{"compound": "α-cristobalite SiO2(101) surface with a single-silanol density of 4.9 nm⁻²", "system": "reaction O-Co(C5H5)* + H2O → O-Co(OH)* + CpH (co-reactant's ligand exchange; following O-H* + CoCp2 → O-Co(C5H5)* + CpH; the grafted Co is bonded to one O and one OH of the surface), 1.63 nm² cell", "method": "transition-state theory on HSE06-D3(BJ)//r²SCAN+rVV10", "remark": "r2SCAN+rVV10 missed its lab check on barriers; a spin crossing wasn't calculated; the products lie above the transition state; the reference surface isn't in its lowest form; the reference surface relaxed to a lower form", "lg(r/s⁻¹) per free surface site, gas → TS, 1 Torr, 100 °C": -2.3, "lg(r/s⁻¹) per free surface site, gas → TS, 1 Torr, 200 °C": -1.5, "lg(r/s⁻¹) per free surface site, gas → TS, 1 Torr, 300 °C": -0.9, "lg(r/s⁻¹) per free surface site, gas → TS, 1 Torr, 400 °C": -0.5}
{"compound": "Si(100)-(2×1), with one H on each dimer atom", "system": "etch step (*Si)2(*SiH)SiH + HCl(g) → (*Si)2SiHCl + *SiH2 (HCl breaking the Si-Si dimer bond), 1.18 nm² cell", "method": "transition-state theory on r²SCAN+rVV10", "remark": "this method missed its lab check on barriers", "log10 of the pseudo-first-order rate constant in s⁻¹ per free site, from the gas at 1 Torr and 25 °C": -16.6, "log10 of the pseudo-first-order rate constant in s⁻¹ per free site, from the gas at 1 Torr and 250 °C": -8.2, "log10 of the pseudo-first-order rate constant in s⁻¹ per free site, from the gas at 1 Torr and 600 °C": -3.5, "log10 of the kinetic constant in s⁻¹ for the adsorbed molecule passing over the barrier at 25 °C": -10.3}